Computed values

At the PBEsol on r²SCAN geometries level, vacancy-mediated Ge diffusion in copper dialuminide (CuAl2) [I4/mcm] (substitutional on the Al site, paired with V_Al) (remark: not checked against measurements; activation energies built on it missed their lab check) shows a migration barrier (along [001]) of 0.75 eV, a upper bound on the migration barrier (within the (110) plane) of 0.75 eV, a upper bound on the migration barrier (in all three dimensions) of 1.07 eV and a top of the highest hop in which the guest moves (above the lowest guest-vacancy pair) of 0.75 eV. According to PBEsol on r²SCAN geometries, vacancy-mediated La diffusion in iridium (Ir) [Fm-3m] (substitutional on the Ir site, paired with V_Ir) (remark: not checked against measurements) has a migration barrier (in all three dimensions) of 2.64 eV and a top of the highest hop in which the guest moves (above the lowest guest-vacancy pair) of 2.64 eV.